## hexagonal Pb$_{3}$Zr$_{5}$Te(11$\bar{2}$2) (P6$_{3}$/mcm)
r²SCAN results
surface energy: 0.92 J/m^2

## trigonal CoBaO$_{2}$(0001) (P3$_{1}$21)
the study of adsorption in HSE06 (starting from r²SCAN's structures) results
hydrogen adsorption energy calculated with the HSE06 hybrid functional: -0.33 eV

## ZrTaN (P4/nmm), (110) surface
GGA-PBEsol results
surface energy: 2.15 J/m^2

## orthorhombic Ti$_{4}$CN$_{2}$ (Cmcm)
r²SCAN results
elongation ratio of the Wulff shape: 1.07
Wulff shape flatness: 1.04
percentage of total facet area from the dominant form in the equilibrium morphology: 43 %
⟨γ⟩_Wulff: 2.13 J/m^2
ΔE$_{f}$ (5 nm particle): -1.236 eV/atom
sphericity of the Wulff shape: 0.90

## monoclinic CrFeY$_{2}$O$_{6}$(0 1 0) (P2$_{1}$/c)
r²SCAN+U results
surface energy: 1.55 J/m^2

## hexagonal InHfCu$_{2}$ (P6$_{3}$/mmc)
r²SCAN, from the Fermi surface results
direction-averaged plasma frequency: 3.80 eV

## tetragonal TaTi$_{4}$C$_{5}$ (I4/m)
r²SCAN results
atomic volume: 10.3 A^3/atom

## rhombohedral MgAgF$_{3}$ (R$\bar{3}$c)
DD-r²SCANH with spin-orbit coupling results
bandgap difference (lowest direct − fundamental, DD-r2SCANH): 0.39 eV

## orthorhombic BiCd$_{2}$O$_{6}$As (Cmc2$_{1}$)
r²SCAN+rVV10 results
density: 7.25 g/cm3
E$_{compound}$ − E$_{competing}$ phases: -23 meV atom⁻¹
atomization energy per atom: 3.97 eV/atom

## rhombohedral Zr$_{21}$Sc$_{14}$N$_{28}$S (R$\bar{3}$), spin polarisation off
r²SCAN results
ΔE$_{f}$: -1.85 eV/atom

## orthorhombic In$_{4}$BaSe$_{7}$ (Pmn2$_{1}$)
r²SCAN+rVV10 results
bulk modulus B: 25 GPa

## rhombohedral V$_{2}$Ti$_{2}$C$_{3}$ (R$\bar{3}$m)
r²SCAN results
density: 5.30 g/cm3
atomization energy per atom: 6.74 eV/atom
Fermi-level density of states: 0.269 per eV per atom

## monoclinic Bi$_{3}$YS$_{6}$ (P2$_{1}$/m)
HSE06 results
calculated E$_{g}$ (direct): 2.00 eV
calculated energy gap including spin-orbit interaction: 1.21 eV

## orthorhombic SrI$_{2}$(0 1 0) (Pbca)
r²SCAN results
surface energy: 0.21 J/m^2

## monoclinic MoScO$_{4}$ (C2/m)
DD-RSH-CAM with spin-orbit coupling results
calculated band-gap energy: 2.29 eV

## orthorhombic CsSCN(2 0 1) (Pnma)
r²SCAN+rVV10 results
remark: perhaps lowered by a distortion
surface energy: 0.25 J/m^2

## CuAu-ordered GaInSb$_{2}$(1 0 0)
RPBE results
remark: relaxed again to a volume 9% larger than its try's
RPBE-calculated hydrogen adsorption energy ΔE_H*: 0.78 eV
OH adsorption energy (RPBE): 0.48 eV
H adsorption energy minus OH adsorption energy (RPBE): 0.29 eV

## tetragonal CuLaOS (P4/nmm)
r²SCAN+U, at the ground state's structure results
estimated E$_{C}$ − E_5d(Ce³⁺): -0.12 eV

## trigonal Th$_{2}$AsON (P3m1)
r²SCAN results
bulk modulus B: 135 GPa

## trigonal NbTa$_{2}$S$_{6}$ (P$\bar{3}$1m)
r²SCAN+D4 results
barrier height for layer gliding: 2.04 meV/Å^2
sliding energy barrier (higher value if there are two interlayer gaps): 2.04 meV/Å^2

## hexagonal RhTe (P6$_{3}$/mmc)
r²SCAN+rVV10 results
remark: with most of the surface rearranged
elongation ratio of the Wulff shape: 1.29
Wulff shape flatness: 1
percentage of total facet area from the dominant form in the equilibrium morphology: 76 %
⟨γ⟩_Wulff: 0.67 J/m^2
ΔE$_{f}$ (5 nm particle): -0.247 eV/atom
sphericity of the Wulff shape: 0.93

## CsCl-type AlCo(1 1 0)
r²SCAN results
surface energy: 2.39 J/m^2

## tetragonal InAgTe$_{2}$(1 1 0) (I$\bar{4}$2d), atoms: as cut, against: water
band alignment (HSE06, as a correction to r²SCAN+rVV10) results
CBM energy above the H⁺/H₂ level at pH 7 (HSE06): -0.15 eV
band-edge overpotential for oxygen evolution χ(O₂) at pH 7 (HSE06): -0.10 eV
lesser of the available HER and OER overpotentials in neutral water at the HSE06 level: -0.15 eV

## orthorhombic InF$_{3}$ (Cmcm)
r²SCAN results
magnetic moment per atom: 0.00 μB per atom